When InN (space group P63mc) with 1.39% Se occupancy of the N sites (4.5×10²⁰ Se atoms per cm³) (non-SOC calculation, ordered array of neutral impurities, host at its undoped r2SCAN lattice constants) is calculated with LAK on r2SCAN geometries (remark: the same calculation in HSE06 missed its lab check), the calculated doping-induced band gap change between the host-like band edges is 0.016 eV.
When the C_O–S_O pair in monoclinic gallium sesquioxide (charge +1, spin 1/2, on the O site with 3 Ga at a mean 1.91 Å and the O site with 3 Ga at a mean 1.91 Å, about C1 symmetry, nucleus: S with 1 C at 1.75 Å and 2 Ga at 2.23 to 2.35 Å, part of the defect, 1.75 Å from the atom with the most spin) is calculated with PBEsol on HSE06 geometries (remark: this charge is never the stable one; the isotropic part lacks core polarization), the ³³S Fermi contact hyperfine coupling is 0.27 MHz and the dipolar part T of the ³³S hyperfine tensor (A∥ = A_iso + 2T) is 13.1 MHz.
When an O atom (bonded to 1 Si at 1.61 Å and 1 Hf at 2.02 Å with an angle of 149°; 3.3 Å from the defect's centre; 0.2 Å into the amorphous SiO2 from the interface) at interstitial O (charge 0; 0.3 Å into the amorphous HfO2 from the interface) in a stack of a-HfO2 on a-SiO2 is calculated with PBEsol ΔSCF on HSE06 geometries (remark: atoms' shifts narrowly missed their lab check; one small model of the interface; a lower structure may be missing; includes this model's interface dipole), the O 1s binding energy shift relative to the average inside the defect-free amorphous HfO2 is 0.25 eV, the initial-state contribution to the O 1s core-level shift relative to the mean line position inside defect-free amorphous HfO2 is -0.50 eV and the final-state contribution to the O 1s core-level shift relative to the mean line inside defect-free amorphous HfO2 is 0.75 eV.
When HfO2 (polar orthorhombic, Pca2_1) with Sr on 3.12% of cation sites and O-site vacancies of which 1.56% of O sites are compensating and 1.56% uncompensated (0 GPa, Hf31SrO62 quasirandom supercell, single configuration) is calculated with r2SCAN+rVV10, the mean Z* of Sr is 2.71 e, the mean Z* of Hf is 5.13 e and the mean Z* of O is -2.61 e.
When migration of the Ar interstitial in elemental tantalum (Im-3m, no. 229) is calculated with RPBE on rescaled r2SCAN geometries (remark: not checked against measurements), the migration barrier for 3D diffusion without ZPE correction is 0.50 eV and the ZPE-corrected 3D migration barrier (ZPE from r2SCAN) is 0.49 eV.
When the F_O–Zr_Y pair in bixbyite yttrium sesquioxide (charge +1, spin 1/2, on the Y site with 6 O at a mean 2.28 Å, about C1 symmetry, nucleus: Zr with 5 O at 2.06 to 2.25 Å, part of the defect and with the most spin) is calculated with DD-PBE0 on HSE06 geometries (remark: hardly checked against measurements for such a metal; the orbital term is left out, and may be large; the isotropic part lacks core polarization), the b(⁹¹Zr) (axial hf coupling, A∥ = a + 2b) is -8.10 MHz.
When Re_C in carbon (Fd-3m, no. 227) (charge +1, spin 1, about Td symmetry, nucleus: Re with 12 C at 1.85 to 2.59 Å, part of the defect and with the most spin) is calculated with r2SCAN on HSE06 geometries (remark: transition-metal guests' couplings missed their lab check; the orbital term is left out, and may be large), the anisotropic ¹⁸⁷Re hyperfine constant b (A∥ = a + 2b) is 0.00 MHz.
We ran PBEsol ΔSCF on r2SCAN+rVV10 geometries on a Sn atom (in I3Sn; bonded to 3 I, and to 2 O of the surface) of the adsorbed product of the step O-H* + SnI4 → O-SnI3* + HI on hydroxylated wurtzite ZnO(0001), with 5.6 bridging OH per nm² (coverage 0.92 per nm²) (remark: not checked against measurements; the slab has an unscreened polarization field; the product may have lower forms; less sure, as electrons probably drifted into a level that the hole pulls down) and found that its Sn 3d5/2 core-level shift with respect to Sn bound to 4 I atoms in gaseous SnI4 is -3.50 eV.
We ran DFT (r2SCAN) on interstitial K in luzonite Ga3AlAs4 (P-43m) (an ordered alloy) (remark: this charge state isn't settled) and found that its net atomic charge of K from Bader analysis, defect charge state -1 is 0.72 e.
We ran ωB97M-V/SMD//B3LYP-D4 on the aqueous cleavage of the Hf-O bond of Hf(OSiH3)2(OH)-OSiH3 (a cluster model of a silicate of Hf) by water (hydrolyzed in pure water, 3 more waters included explicitly) (remark: this method missed its lab check; the change with temperature is unreliable; the metal has fewer neighbors than in many solids, so may react far more easily than its film; the metal may hold too few waters; ωB97M-V's barriers on metals are below measured ones; forms with a further bridge, which can be much lower, were left out) and found that its Gibbs free energy of activation ΔG‡ at 80 °C for the greatest climb from the reactants or any previously reached minimum is 61.5 kJ mol⁻¹, its lg(k/s⁻¹) per bond from Eyring theory in pure H2O at 80 °C is 3.8, its Gibbs free energy of activation ΔG‡ at 160 °C for the greatest climb from the reactants or any previously reached minimum is 63.6 kJ mol⁻¹ and its lg(k/s⁻¹) per bond from Eyring theory in pure H2O at 160 °C is 5.3.
We ran harmonic transition-state theory on rev-vdW-DF2 on the reaction Mo(C6H6)2* → Mo(cyclo[CCHCHCHCHCH])(C6H6)* + H* on Mo(110) (remark: this method missed its lab check on barriers; an adsorbate's ring lies on the surface, and has nearly left its metal) and found that its log10 of the reverse rate coefficient in s⁻¹ per surface site at 300 °C, for unit coverages of the reacting species is -23.5.
When a single iron adatom at the B-type step edge, with its triangular microfacet, on rhodium (111) is calculated with transition-state theory on PBEsol (remark: the same calculation in r2SCAN+rVV10 missed its lab check on barriers), the hop frequency per pathway on the terrace at 25 °C is 7.2e+08 s⁻¹, the hop frequency per pathway on the terrace at 100 °C is 3.8e+09 s⁻¹, the hop frequency per pathway on the terrace at 250 °C is 2.5e+10 s⁻¹ and the hop frequency per pathway on the terrace at 400 °C is 7.2e+10 s⁻¹.
When Bi_Ti in titanium disilicide (Cmcm, no. 63) (Δμi ≤ 0 and vacancy E_f ≥ 0 as the only bounds on the rich limits, no limits from other compounds) is calculated with RPBE on r2SCAN geometries (remark: not checked against measurements), the solution energy of Bi under Ti-rich conditions, relative to bulk Bi is 6.57 eV and the solution energy of Bi under Si-rich conditions, relative to bulk Bi is 5.19 eV.
When an O atom (bonded to 3 In and 1 Zn; 3.50 Å from the defect) at an O vacancy holding one H (charge -1; as H on metal; the missing O was bonded to 3 In and 1 Zn; nearest metals In at 1.6 Å, In at 2.0 Å, Zn at 2.3 Å, In at 2.7 Å and In at 3.6 Å) in In-Zn-O in the amorphous phase (In:Zn at. ratio 1:3) is calculated with DFT (r2SCAN) (remark: not checked against measurements; a learned potential made the glass; it may ionize in a larger cell; metals trap two of the electrons, and in HSE06 such forms are almost never as stable as charge +1; without the cell's charged background, about 0.2 eV higher per unit of positive charge; with the core hole its sign may differ), the initial-state chemical shift of the O 1s binding energy from its mean in the defect-free film is -0.15 eV and the initial-state O 1s core-level binding energy shift relative to the same atom in the defect-free structure is -0.24 eV.
When ZnS (P63mc) (wurtzite structure, in tension along [0001], other stresses relaxed) is calculated with DFT (r2SCAN) (remark: not checked against measurements), the engineering strain at the peak of the tensile stress–strain curve is 13.3 %.
We ran RPBE//rev-vdW-DF2 on Al(N(CH3)2)Cl2 adsorbed on Al/Cu-terminated η2-CuAl(001) (axes b < c < a) (remark: the same calculation in rev-vdW-DF2 missed its lab check) and found that its energy of adsorption (negative = exothermic) is -1.49 eV and its formation energy relative to Al(s), CH4(g), NH3(g), HCl(g) and H2(g) is -1.47 eV.